DFT results

| formula | symmetry | functional | calculated band gap [eV] |
|---|---|---|---|
| ZrTa₂Fe₃ | P4/mmm | DFT (r2SCAN) | 0.00 |
| Sr₅W₃O₁₄ | Cc | hybrid DFT (HSE06) | 3.84 |
| Li₆Ti₂O₇ | P1̄ | hybrid DFT (HSE06) | 4.89 |
| SrCmIO₆ | P3̄1c | hybrid DFT (HSE06) | 3.63 |
| HfZn₂Al₃ | Cmmm | DFT (r2SCAN) | 0.00 |
| BaLa₃Se₄ | P6₃/mmc | r2SCAN+rVV10 | 0.00 |
| GdNi₂Ir₃ | P6/mmm | hybrid DFT (HSE06) | 0.00 |
| Co₂RhBr₈ | C2/m | hybrid DFT (HSE06) | 0.13 |